Simulation summary

formula, space group, theory, calculated Eg [eV]
AgHg2GaS4, I-42m, QSGW, 1.6
Ta6W intermetallic, R-3, r²SCAN+rVV10, 0.0